Ca3S2Se in P-3m1; r²SCAN shifted to the HSE06 gap; refractive index at long wavelengths 2.16; electronic permittivity 4.69; refractive index at 589 nm 2.25; birefringence at long wavelengths 0.001; birefringence at 589 nm 0.001; Abbe number 18
Sr2MgBiSb in Cmc21; r²SCAN+rVV10 shifted to the HSE06 gap; refractive index at long wavelengths 3.03; electronic permittivity 9.17; refractive index at 589 nm 3.85; birefringence at long wavelengths 0.010; birefringence at 589 nm 0.083; onset of direct absorption at 1 per μm 1.61 eV
Ra3Cm2MoO9 in P-3m1; r²SCAN shifted to the HSE06 gap; refractive index at long wavelengths 2.21; electronic permittivity 4.87; refractive index at 589 nm 2.35; birefringence at long wavelengths 0.001; birefringence at 589 nm 0.005; onset of direct absorption at 1 per μm 2.57 eV
AgCuAl2Se4 in I-42m; r²SCAN shifted to the HSE06 gap; refractive index at long wavelengths 2.49; electronic permittivity 6.19; refractive index at 589 nm 2.67; birefringence at long wavelengths 0.069; birefringence at 589 nm 0.125; onset of direct absorption at 1 per μm 1.80 eV